Computed values

- C$_{8}$H$_{11}$Cl$_{2}$O$_{2}$PPd in P$\bar{1}$: r2SCAN+rVV10 average Bader charge of Pd 0.42 e, average Bader charge of H 0.07 e, average Bader charge of C -0.01 e, average Bader charge of P 2.61 e, average Bader charge of O -1.36 e, average Bader charge of Cl -0.49 e